First-principles data

At the WC level, ZnSiO<sub>3</sub> (No. 161) shows an effective mass of electrons of 0.33 m_0.
According to DFT (PBEsol), RaAl<sub>2</sub>H<sub>6</sub> (No. 160) has an effective mass of electrons of 0.52 m_0.
According to DFT (r2SCAN), CsRbLiAlH<sub>6</sub> (No. 156) has an effective mass of electrons of 0.45 m_0.
At the DFT (PBEsol) level, Zn2Sb2O7 (C2/c) shows an effective mass of electrons of 0.27 m_0.